{"compound": "CoNiPt", "space_group": "P2/m", "method": "r2SCAN meta-GGA", "largest atomic moment [μB]": 2.14, "magnetisation [T]": 0.99, "size of the spin polarisation at Fermi level [%]": 66, "lead of parallel spins over the best other order [meV per magnetic atom]": 13}
{"compound": "LiLu2CuSe4", "space_group": "P2/m", "method": "HSE06 hybrid DFT", "calculated band gap [eV]": 1.94}